Compound	Symmetry	Theory	Result
MoPt2Ti5	I4/mmm	DFT-r2SCAN	principal component of the electric field gradient at the molybdenum site 9.86 ×10²¹ V/m²; EFG asymmetry (Mo) 0.05; magnitude of the Mo quadrupole coupling constant 5.24 MHz; maximum molybdenum nuclear quadrupole resonance (NQR) frequency 1.57 MHz
EuLiO2	Pnma	DFT-r2SCAN	depth of the opposite-spin VBM below the overall VBM 1.37 eV; energy separation between the spin-up and spin-down conduction band minima 3.81 eV
CCo3Ta3	Fd-3m	DFT-r2SCAN	plasma energy ħω_p 2.57 eV; root-mean-square Fermi velocity 1.84 ×10⁵ m/s; ρλ 15.5 ×10⁻¹⁶ Ω m²; transport spin polarisation 39 %
Al7Ge4La2Ni	P-421m	DFT-r2SCAN	principal component of the electric field gradient at the lanthanum site 3.07 ×10²¹ V/m²; EFG asymmetry (La) 0.90; magnitude of the La quadrupole coupling constant 15.3 MHz; maximum lanthanum nuclear quadrupole resonance (NQR) frequency 2.99 MHz; principal component of the electric field gradient at the nickel site 1.05 ×10²¹ V/m²; EFG asymmetry (Ni) 0.00
Au7P10I	P-62m	DFT-r2SCAN	convex hull distance ΔE_hull 15 meV/atom; crystal binding energy relative to isolated atoms 3.46 eV atom⁻¹; ρ 7.96 g/cm³; energy of formation including the spin-orbit interaction -0.175 eV atom⁻¹
F4FrSc	Cmcm	DFT-r2SCAN	3d orbital population per Sc atom (occupied states) 1.0; occupied Sc 3d band centre relative to the VBM -2.13 eV; 2p orbital population per F atom (occupied states) 5.6; occupied F 2p band centre relative to the VBM -1.28 eV
CrNaPaS4	Imma	DFT-r2SCAN	formation energy per atom -1.48 eV atom⁻¹
Ba2Cu3F12	P-1	DFT-r2SCAN	[11−1] hole mass 0.83 m0